Computed values

r2SCAN on r2SCAN+rVV10 geometries predicts that one HF molecule in amorphous C96H54 (a-C:H, [H] = 36 at.%) (energetically preferred site in one glass model, centered 2.38 Å from the nearest atom of the unperturbed network, closest approach H–C at 2.12 Å) (remark: not checked against measurements; the glass is a bond-switching model) has a solution energy (relative to the free gas, negative if bound) of -0.43 eV. r2SCAN predicts that an interstitial Ga atom in hydrogenated amorphous carbon (a-C:H) containing 36 at.% H (q = 0, average of the lowest-energy sites of the cells) (remark: not checked against measurements; the glass is a bond-switching model; charge or spin leaves the guest in some cells; the glass settled further in some cells) has an E_sol (ref. bulk Ga) of 2.00 eV and a solution energy relative to an isolated Ga atom of -0.84 eV.